| crystal | system | functional | E$_{b}$ (energy cost of separating the pair) for (Si$_{Hf}$-Si$_{Hf}$)$^{•}$ formed from Si$_{Hf}^{×}$ + Si$_{Hf}^{•}$ [eV] | E$_{b}$ (energy cost of separating the pair) for (Si$_{Hf}$-Si$_{Hf}$)$^{×}$ formed from Si$_{Hf}^{×}$ + Si$_{Hf}^{×}$ [eV] | E$_{b}$ (energy cost of separating the pair) for (Si$_{Hf}$-Si$_{Hf}$)′′ formed from Si$_{Hf}$′ + Si$_{Hf}$′ [eV] |
|---|---|---|---|---|---|
| monoclinic HfO$_{2}$ | Si$_{Hf}$-Si$_{Hf}$ | DFT (r2SCAN) | 0.87 | 0.68 | 0.33 |